[r2SCAN] tetragonal ZnSrAsF (P4/nmm): calculated density = 5.36 g/cm³, signed distance to the hull of all other phases (positive above) = -17 meV/atom, E_coh per atom = 3.86 eV/atom
[r2SCAN+U] monoclinic GeW7Si16O48 (C2): calculated density = 4.90 g/cm³, signed distance to the hull of all other phases (positive above) = 87 meV/atom
[LDA] trigonal AlWSi (P3_212), (11-21) facet: surface formation energy = 2.31 J m-2
[r2SCAN+rVV10] monoclinic GaNdGe2O7 (P2_1/c): modulus of rigidity = 63 GPa, Young modulus = 166 GPa